DFT results

Compound; Space group; lab value; Method; Remark; Theoretical electronic band gap [eV]
CsLiZnCl4; P21/m; -; HSE06; -; 5.85
Ac2SF4; R-3m, No. 166; -; HSE06; -; 5.29
ferric sulfate; P2_1/c, No. 14; -; HSE06; -; 3.67
Tl2HAsO4; P1, No. 1; -; r²SCAN; -; 3.02
C5H12MnN2O9; P-1; -; HSE06; -; 3.69
Ti-Pd-Sn compound Ti2Pd3Sn; P-3m1, No. 164; -; r²SCAN; -; 0.00
ScZr2As3 (scandium zirconium arsenide); C2/m, No. 12; -; r²SCAN; -; 0.00
Ca2ZnZrS5 (calcium zinc zirconium sulfide); Cmc2_1, No. 36; -; HSE06; -; 1.75
PaCsAt6; R-3m, No. 166; -; r2SCAN+rVV10; -; 0.91
Ti2AuB2 (titanium gold boride); Cmmm, No. 65; -; r²SCAN; -; 0.00
Ni-Cu compound NiCu3; Imm2, No. 44; Cu0.75Ni0.25 (alloy, Fm-3m): band gap 0 eV (metallic, no gap); r²SCAN; -; 0.00
RhTe6Cl3; R-3c, No. 167; -; HSE06; -; 1.69
Nb4GaSb2 (niobium gallium antimonide); I4/mcm, No. 140; -; r²SCAN; -; 0.00
ZrFe5Ga7; Imm2; -; r²SCAN; -; 0.00
Sr2Ir4Sn3Ge; P-4m2; -; HSE06; -; 0.00
Sr2ScTaO6 (strontium scandium tantalum oxide); Fm-3m, No. 225; -; r²SCAN; -; 3.73
RhLa4PS2; P2/m, No. 10; -; r2SCAN+rVV10; -; 0.00
Sc2AsTe; R3m; -; r²SCAN; -; 0.00
MgGaRhO4 (magnesium gallium rhodium oxide); Imma, No. 74; -; HSE06; -; 2.58
MnCr2Te6 (manganese chromium telluride); C2/m, No. 12; -; HSE06; -; 0.00
RbScCr2O8 (rubidium scandium chromium oxide); P-3m1, No. 164; -; HSE06; -; 3.70
Li2PaPuCl8 (lithium protactinium plutonium chloride); P-1, No. 2; -; HSE06; -; 0.37
Zr-Ag-Pb compound Zr5AgPb3; P6_3/mcm, No. 193; -; r²SCAN; -; 0.00
RaSi7P10; P1; -; r²SCAN; -; 1.07
terbium oxytelluride; I4/mmm, No. 139; -; HSE06; 4f levels left out; 1.78
C21H24O8S2; P1; -; HSE06; -; 4.78
Cs2SrMnCl6; Fm-3m; -; HSE06; -; 5.75
KNaMnSe3 (potassium sodium manganese selenide); P-1, No. 2; -; HSE06; -; 0.00
SrAs2Se4; P1, No. 1; -; HSE06; -; 1.50
Bi14MoO24; P1; -; HSE06; -; 3.80
Ti6Sn2S (titanium tin sulfide); P-62m, No. 189; -; r²SCAN; -; 0.00
NpCu2CeO2Se2; P4mm, No. 99; -; HSE06; -; 1.87